Calculated properties

DFT (r2SCAN) predicts that ZnO (wurtzite), Be content 8.33% of cation sites ((0001) film, +1% biaxial strain, one Zn<sub>44</sub>Be<sub>4</sub>O<sub>48</sub> SQS, lowest-barrier unconstrained switching path found, 48 f.u.) (remark: not checked against measurements) has a polarization switching barrier of 54.6 meV per formula unit. optB88-vdW on rev-vdW-DF2 geometries gives an ordered monolayer of the alcohol C12H26O (R-OH → RO* + ½ H2, R = dodecyl) on bare NiAl(110) (3.46 molecules per nm², 2 per cell) (remark: not checked against measurements; noisy by about 0.05 eV) a work function of the unfunctionalized surface of 4.88 eV. HSE06 ΔSCF on r2SCAN geometries gives a nearest-neighbor Ge<sub>Si</sub>–Vac<sub>N</sub> pair in β-silicon nitride (charge +3, on the N site with 3 Si at 1.73 Å, atom: Si with 3 N at 1.66 Å, 2.4 Å from the defect) (remark: such values missed their lab check; the frozen core may make Si's shifts 10 to 20% too large) a ΔE<sub>B</sub>(Si 2p) relative to the perfect crystal of 2.24 eV. rev-vdW-DF2 gives the reaction (CH3)2NNH2* → N(CH3)2* + NH2* on Rh(111) precovered with 3.0 PF3 per nm² (1.01 nm² cell) (remark: this method missed its lab check on clean surfaces' barriers; the layer rearranges into a higher form than its reference, and a lower one may exist; any barrier to entering the layer is left out) an apparent activation barrier, referenced to the gas-phase reactant of -1.32 eV.